Calculated properties

Formula; Symmetry; Case; Functional; V/N [Å³ per atom]
SiBi₄Te₇; P3̄m1; +0.75% biaxial strain in the (0001) plane; rev-vdW-DF2; 33.2